Computed values

gaseous GeHF⁺ (doublet, cation of: fluorogermylene) was studied in ωB97X-D3(BJ), where its Ge-H distance equals 1.594 Å, its Ge-F distance equals 1.679 Å and its F-Ge-H angle equals 112 degrees.